Simulation summary

aqueous hydrolysis of the silicon–nitrogen bond by H2O in silicon nitride modeled as the Si(NH2)3-NH2 cluster, 1 extra explicit H2O, pure water with no added etchant, stepwise via adduct by ωB97M-V/C-PCM//B3LYP-D4 (remark: this method missed its lab check; ωB97M-V's Si-N barriers are far below those from measured etch rates) -> effective activation Gibbs energy at 25 °C (maximum rise above the lowest preceding minimum, reactants included) 95.3 kJ/mol, log10 of the Eyring rate constant per bond (s⁻¹) in pure water at 25 °C -3.9
the aqueous oxidation of the Si-Ge bond of Si(OH)3-GeH3 (a cluster model of SiGe) by H2O2 with NH3, 3 further explicit waters, etchant at 1 mol/L, its parts already together, multistep oxidation by ωB97M-V/SMD//B3LYP-D4 (remark: this method missed its lab check; ωB97M-V's barriers for Ge and SiGe are far above those from measured etch rates) -> effective activation Gibbs energy at 25 °C (maximum rise above the lowest preceding minimum, reactants included) 55.5 kJ/mol, log₁₀(k_TST/s⁻¹) per bond (25 °C, [preassociated etchant] = 1 M) 3.1
Ge–Ge bond scission in Ge(GeH3)3-GeH3 (Ge cluster model) by aqueous HF2⁻ in the presence of NH4⁺, 3 additional explicit water molecules, 1 M preassociated etchant, direct pathway without adduct formation by ωB97M-V/SMD//B3LYP-D4 (remark: this method missed its lab check; ωB97M-V's barriers for Ge and SiGe are far above those from measured etch rates) -> effective activation Gibbs energy at 25 °C (maximum rise above the lowest preceding minimum, reactants included) 167.1 kJ/mol, log₁₀(k_TST/s⁻¹) per bond (25 °C, [preassociated etchant] = 1 M) -16.5
OH⁻-induced splitting of In(OH)2(H2O)-PH2 (InP model cluster) at its In–P bond under aqueous conditions, 1 further explicit water, etchant at 1 mol/L, an alternative to the lowest path found, hydrolysis by r2SCAN-D4/SMD//B3LYP-D4 (remark: this method missed its lab check; the vibrations don't confirm a saddle; the metal has fewer neighbors than in many solids, so may react far more easily than its film; the metal may hold too few waters; with so few waters the barrier may be far off; ωB97M-V's barriers on metals are below measured ones) -> effective activation Gibbs energy at 25 °C (maximum rise above the lowest preceding minimum, reactants included) 108.0 kJ/mol
SnF3-OSi(OH)3 + OH⁻ reaction in water (Sn–O bond breaking, Sn silicate cluster model), 1 M etchant, +3 explicit H2O, hydrolytic cleavage by PBE0-D3(BJ)/SMD//B3LYP-D4 (remark: this method missed its lab check; the metal has fewer neighbors than in many solids, so may react far more easily than its film; the metal may hold too few waters; ωB97M-V's barriers on metals are below measured ones; forms with a further bridge, which can be much lower, were left out) -> effective activation Gibbs energy at 25 °C (maximum rise above the lowest preceding minimum, reactants included) 46.8 kJ/mol, lg(k/s⁻¹) per bond from Eyring theory at 25 °C and c(etchant) = 1 mol/L 4.6
wet-etch step in which H2O2 cleaves the Al-N bond of AlCl2(H2O)-NHAl(OH)2(H2O), a cluster representing AlN, in water without breaking its own O-O bond, extra explicit waters: 3, etchant: 1 M, path: new group binds to the metal first by r2SCAN-D4/SMD//B3LYP-D4 (remark: this method missed its lab check; the metal has fewer neighbors than in many solids, so may react far more easily than its film; the metal may hold too few waters; ωB97M-V's barriers on metals are below measured ones; forms with a further bridge, which can be much lower, were left out) -> effective activation Gibbs energy at 25 °C (maximum rise above the lowest preceding minimum, reactants included) 76.4 kJ/mol, lg(k/s⁻¹) per bond from Eyring theory at 25 °C and c(etchant) = 1 mol/L -0.6
Si–C bond cleavage in the low-k organosilicate cluster model Si(OSiH3)2(OH)–CH3 by F⁻ with NH4⁺ in aqueous solution, 3 additional explicit water molecules, 1 M preassociated etchant, direct pathway without adduct formation by ωB97M-V/C-PCM//B3LYP-D4 (remark: this method missed its lab check) -> effective activation Gibbs energy at 25 °C (maximum rise above the lowest preceding minimum, reactants included) 181.5 kJ/mol, log₁₀(k_TST/s⁻¹) per bond (25 °C, [preassociated etchant] = 1 M) -19.0
the aqueous oxidation of the Si-P bond of SiH2(OH)-PH2 (a cluster model of phosphorus-doped silicon) by ClO⁻, 3 further explicit waters, etchant at 1 mol/L, multistep oxidation by r2SCAN-D4/SMD//B3LYP-D4 (remark: this method missed its lab check; only the oxidant's O transfer was searched, and its Cl transfer may be much faster) -> effective activation Gibbs energy at 25 °C (maximum rise above the lowest preceding minimum, reactants included) 31.0 kJ/mol, lg(k/s⁻¹) per bond from Eyring theory at 25 °C and c(etchant) = 1 mol/L 7.4
Sn–O bond cleavage in SnF3-OSn(OH)3 (a cluster model of SnO2) by H2O2 in aqueous solution with the reagent's O–O bond left intact, extra explicit waters: 3, etchant: 1 M, path: new group binds to the metal first by ωB97M-V/C-PCM//B3LYP-D4 (remark: this method missed its lab check; the metal has fewer neighbors than in many solids, so may react far more easily than its film; the metal may hold too few waters; ωB97M-V's barriers on metals are below measured ones; forms with a further bridge, which can be much lower, were left out) -> effective activation Gibbs energy at 25 °C (maximum rise above the lowest preceding minimum, reactants and off-path minima included) 64.2 kJ/mol, lg(k/s⁻¹) per bond from Eyring theory at 25 °C and c(etchant) = 1 mol/L 1.6
aqueous reaction In(OH)2(H2O)-OSi(OH)3 + HF (In–O cleavage, In silicate cluster model), extra explicit waters: 3, etchant: 1 M, path: new group binds to the metal first by PBE0-D3(BJ)/SMD//B3LYP-D4 (remark: this method missed its lab check; the metal has fewer neighbors than in many solids, so may react far more easily than its film; the metal may hold too few waters; ωB97M-V's barriers on metals are below measured ones; forms with a further bridge, which can be much lower, were left out) -> effective activation Gibbs energy at 25 °C (maximum rise above the lowest preceding minimum, reactants included) 35.6 kJ/mol, lg(k/s⁻¹) per bond from Eyring theory at 25 °C and c(etchant) = 1 mol/L 6.6
Zr–O bond cleavage in Zr(OH)2F-OZr(OH)3 (a cluster model of ZrO2) by H2O2 in aqueous solution with the reagent's O–O bond left intact, extra explicit waters: 3, etchant: 1 M, path: new group binds to the metal first by PBE0-D3(BJ)/SMD//B3LYP-D4 (remark: this method missed its lab check; the metal has fewer neighbors than in many solids, so may react far more easily than its film; the metal may hold too few waters; ωB97M-V's barriers on metals are below measured ones; forms with a further bridge, which can be much lower, were left out) -> effective activation Gibbs energy at 25 °C (maximum rise above the lowest preceding minimum, reactants included) 46.6 kJ/mol, lg(k/s⁻¹) per bond from Eyring theory at 25 °C and c(etchant) = 1 mol/L 4.6
the aqueous cleavage of the Si-O bond of Si(CH3)F2-OSiH3 (a cluster model of a low-k organosilicate) by water (helped by H3PO4), 3 further explicit waters, etchant at 1 mol/L, associative path by LC-ωPBE-D3(BJ)/SMD//B3LYP-D4 (remark: this method missed its lab check) -> effective activation Gibbs energy at 25 °C (maximum rise above the lowest preceding minimum, reactants included) 58.4 kJ/mol, lg(k/s⁻¹) per bond from Eyring theory at 25 °C and c(etchant) = 1 mol/L 2.6
the aqueous cleavage of the Ge-O bond of Ge(OH)3-OGe(OH)3 (a cluster model of GeO2) by acid hydrolysis with H3O⁺, 6 further explicit waters, etchant at 1 mol/L, an alternative to the lowest path found, associative path by r2SCAN-D4/SMD//B3LYP-D4 (remark: this method missed its lab check; probably too high, as the hydronium must stay beside the bond) -> effective activation Gibbs energy at 25 °C (maximum rise above the lowest preceding minimum, reactants included) 47.3 kJ/mol
the aqueous cleavage of the Si-Si bond of SiH2(NH2)-SiH3 (a cluster model of silicon-rich nitride) by OH⁻, 3 further explicit waters, etchant at 1 mol/L, associative path by PBE0-D3(BJ)/SMD//B3LYP-D4 (remark: this method missed its lab check) -> effective activation Gibbs energy at 25 °C (maximum rise above the lowest preceding minimum, reactants included) 38.1 kJ/mol, lg(k/s⁻¹) per bond from Eyring theory at 25 °C and c(etchant) = 1 mol/L 6.1
Ge-Ge bond oxidation of GeH2(OH)-GeH3 (germanium cluster model) by H2O2 with F⁻ in aqueous solution, 3 extra explicit water molecules, etchant 1 M with components pre-complexed, non-lowest alternative, multi-step oxidation by ωB97M-V/C-PCM//B3LYP-D4 (remark: this method missed its lab check; rough, as a constrained structure stands in for a saddle; probably too high, as this functional overestimates saddles with a long O-O bond; ωB97M-V's barriers for Ge and SiGe are far above those from measured etch rates) -> effective activation Gibbs energy at 25 °C (maximum rise above the lowest preceding minimum, reactants included) 129.6 kJ/mol
the aqueous oxidation of the Si-Si bond of SiF3-SiH3 (a cluster model of silicon) by H2O2 with NH3, 3 further explicit waters, etchant at 1 mol/L, its parts already together, an alternative to the lowest path found, multistep oxidation by LC-ωPBE-D3(BJ)/SMD//B3LYP-D4 (remark: this method missed its lab check) -> effective activation Gibbs energy at 25 °C (maximum rise above the lowest preceding minimum, reactants included) 56.0 kJ/mol
the aqueous cleavage of the Al-N bond of Al(OH)2(H2O)-NHAl(OH)2(H2O) (a cluster model of AlN) by NH3, 3 further explicit waters, etchant at 1 mol/L, a path on which the metal first binds the new group by ωB97M-V/C-PCM//B3LYP-D4 (remark: this method missed its lab check; the metal has fewer neighbors than in many solids, so may react far more easily than its film; the metal may hold too few waters; ωB97M-V's barriers on metals are below measured ones; forms with a further bridge, which can be much lower, were left out) -> effective activation Gibbs energy at 25 °C (maximum rise above the lowest preceding minimum, reactants included) 53.5 kJ/mol, lg(k/s⁻¹) per bond from Eyring theory at 25 °C and c(etchant) = 1 mol/L 3.4
the aqueous cleavage of the In-Sb bond of In(OH)2(H2O)-SbH2 (a cluster model of InSb) by water, 3 further explicit waters, in pure water, an alternative to the lowest path found, hydrolysis by ωB97M-V/C-PCM//B3LYP-D4 (remark: this method missed its lab check; rough, as a constrained structure stands in for a saddle; the metal has fewer neighbors than in many solids, so may react far more easily than its film; the metal may hold too few waters; ωB97M-V's barriers on metals are below measured ones) -> effective activation Gibbs energy at 25 °C (maximum rise above the lowest preceding minimum, reactants included) 149.4 kJ/mol
NH2O⁻-induced splitting of SiH2(GeH3)-GeH3 (SiGe model cluster) at its Si–Ge bond under aqueous conditions, explicit solvation by 3 further H2O, 1 mol dm⁻³ etchant, by an associative mechanism by ωB97M-V/SMD//B3LYP-D4 (remark: this method missed its lab check; ωB97M-V's barriers for Ge and SiGe are far above those from measured etch rates) -> effective activation Gibbs energy at 25 °C (maximum rise above the lowest preceding minimum, reactants included) 33.2 kJ/mol, lg(k/s⁻¹) per bond from Eyring theory at 25 °C and c(etchant) = 1 mol/L 7.0, per-bond log_10(k_TST/L mol⁻¹ s⁻¹) at 25 °C in the dilute limit 7.0
Si–H bond of the SiGe model cluster SiH(GeH3)2–H oxidized by aqueous H2O2 in the presence of HF, microsolvated by 3 additional waters, 1 M etchant with its components preassociated, oxidation via a stepwise route by LC-ωPBE-D3(BJ)/SMD//B3LYP-D4 (remark: this method missed its lab check) -> effective activation Gibbs energy at 25 °C (maximum rise above the lowest preceding minimum, reactants included) 164.5 kJ/mol, log₁₀(k_TST/s⁻¹) per bond (25 °C, [preassociated etchant] = 1 M) -16.0
Si–Si bond scission by NH2O⁻ in water for the silicon model cluster SiHF2–SiH3, with 3 extra explicit water molecules and 1 M etchant, via an associative route other than the lowest route identified by LC-ωPBE-D3(BJ)/SMD//B3LYP-D4 (remark: this method missed its lab check; rough, as a constrained structure stands in for a saddle) -> effective activation Gibbs energy at 25 °C (maximum rise above the lowest preceding minimum, reactants included) 57.8 kJ/mol
the aqueous cleavage of the Ti-O bond of Ti(OH)3-OTi(OH)3 (a cluster model of TiO2) by NH2OH (by its O), 3 further explicit waters, etchant at 1 mol/L, a path on which the metal first binds the new group by r2SCAN-D4/SMD//B3LYP-D4 (remark: this method missed its lab check; the metal has fewer neighbors than in many solids, so may react far more easily than its film; the metal may hold too few waters; ωB97M-V's barriers on metals are below measured ones; forms with a further bridge, which can be much lower, were left out) -> effective activation Gibbs energy at 25 °C (maximum rise above the lowest preceding minimum, reactants included) 45.0 kJ/mol, lg(k/s⁻¹) per bond from Eyring theory at 25 °C and c(etchant) = 1 mol/L 4.9
the aqueous oxidation of the Si-H bond of SiH2(GeH3)-H (a cluster model of SiGe) by H2O2 with F⁻, 3 further explicit waters, etchant at 1 mol/L, its parts already together, multistep oxidation by ωB97M-V/C-PCM//B3LYP-D4 (remark: this method missed its lab check) -> effective activation Gibbs energy at 25 °C (maximum rise above the lowest preceding minimum, reactants included) 122.4 kJ/mol, log₁₀(k_TST/s⁻¹) per bond (25 °C, [preassociated etchant] = 1 M) -8.6
the aqueous cleavage of the Si-Ge bond of SiH2(GeH3)-GeH3 (a cluster model of SiGe) by F⁻, 2 further explicit waters, etchant at 1 mol/L, an alternative to the lowest path found, associative path by PBE0-D3(BJ)/SMD//B3LYP-D4 (remark: this method missed its lab check; rough, as a constrained structure stands in for a saddle; ωB97M-V's barriers for Ge and SiGe are far above those from measured etch rates) -> effective activation Gibbs energy at 25 °C (maximum rise above the lowest preceding minimum, reactants included) 74.1 kJ/mol
the aqueous oxidation of the Si-Sb bond of SiH2(OH)-SbH2 (a cluster model of antimony-doped silicon) by H2O2 with HCl, 3 further explicit waters, etchant at 1 mol/L, its parts already together, an alternative to the lowest path found, multistep oxidation by PBE0-D3(BJ)/SMD//B3LYP-D4 (remark: this method missed its lab check; rough, as a constrained structure stands in for a saddle) -> effective activation Gibbs energy at 25 °C (maximum rise above the lowest preceding minimum, reactants included) 73.7 kJ/mol
Si-C bond breaking by acid hydrolysis (H3O⁺, aqueous) in the Si(CH3)(OH)2-CH3 cluster model of a low-dielectric-constant organosilicate, reactants plus 3 explicit H2O, etchant conc. 1 M, dissociative mechanism by ωB97M-V/C-PCM//B3LYP-D4 (remark: this method missed its lab check; probably too high, as the hydronium must stay beside the bond) -> effective activation Gibbs energy at 25 °C (maximum rise above the lowest preceding minimum, reactants included) 158.2 kJ/mol, lg(k/s⁻¹) per bond from Eyring theory at 25 °C and c(etchant) = 1 mol/L -14.9
SiF3–OSi(OH)3 + H3O⁺(aq) (Si–O acid hydrolysis, SiO2 cluster model), explicit solvation by 2 further H2O, 1 mol dm⁻³ etchant, by an associative mechanism by r2SCAN-D4/SMD//B3LYP-D4 (remark: this method missed its lab check; probably too high, as the hydronium must stay beside the bond) -> effective activation Gibbs energy at 25 °C (maximum rise above the lowest preceding minimum, reactants included) 69.1 kJ/mol, lg(k/s⁻¹) per bond from Eyring theory at 25 °C and c(etchant) = 1 mol/L 0.7
reaction of HF with Si(OH)2F–OSiH3 (model compound for SiO2) that cleaves the Si–O linkage in aqueous solution, explicit solvation by 6 further H2O, 1 mol dm⁻³ etchant, by an associative mechanism by PBE0-D3(BJ)/SMD//B3LYP-D4 (remark: this method missed its lab check) -> effective activation Gibbs energy at 25 °C (maximum rise above the lowest preceding minimum, reactants included) 39.8 kJ/mol, lg(k/s⁻¹) per bond from Eyring theory at 25 °C and c(etchant) = 1 mol/L 5.8
the aqueous cleavage of the Si-O bond of SiF3-OSiH3 (a cluster model of SiO2) by H3PO4, 4 further explicit waters, etchant at 1 mol/L, associative path by ωB97M-V/C-PCM//B3LYP-D4 (remark: this method missed its lab check) -> effective activation Gibbs energy at 25 °C (maximum rise above the lowest preceding minimum, reactants included) 48.9 kJ/mol, lg(k/s⁻¹) per bond from Eyring theory at 25 °C and c(etchant) = 1 mol/L 4.2
reaction of H3PO4 with SiH(GeH3)2–OH (model compound for SiGe) that cleaves the Si–O linkage in aqueous solution, with 3 extra explicit water molecules and 1 M etchant, via an associative route other than the lowest route identified by LC-ωPBE-D3(BJ)/SMD//B3LYP-D4 (remark: this method missed its lab check; rough, as a constrained structure stands in for a saddle) -> effective activation Gibbs energy at 25 °C (maximum rise above the lowest preceding minimum, reactants included) 59.1 kJ/mol
the aqueous cleavage of the Sc-O bond of ScF2(H2O)-OSc(OH)2(H2O) (a cluster model of Sc2O3) by H3PO4, 3 further explicit waters, etchant at 1 mol/L, a path on which the metal first binds the new group by r2SCAN-D4/SMD//B3LYP-D4 (remark: this method missed its lab check; the metal has fewer neighbors than in many solids, so may react far more easily than its film; the metal may hold too few waters; ωB97M-V's barriers on metals are below measured ones; forms with a further bridge, which can be much lower, were left out) -> effective activation Gibbs energy at 25 °C (maximum rise above the lowest preceding minimum, reactants included) 39.3 kJ/mol, lg(k/s⁻¹) per bond from Eyring theory at 25 °C and c(etchant) = 1 mol/L 5.9
HCl-assisted aqueous H2O2 oxidation of Si-H in the Si(SiH3)2(OH)-H model cluster of silicon, microsolvated by 3 additional waters, 1 M etchant with its components preassociated, oxidation via a stepwise route by PBE0-D3(BJ)/SMD//B3LYP-D4 (remark: this method missed its lab check) -> effective activation Gibbs energy at 25 °C (maximum rise above the lowest preceding minimum, reactants included) 96.0 kJ/mol, log₁₀(k_TST/s⁻¹) per bond (25 °C, [preassociated etchant] = 1 M) -4.0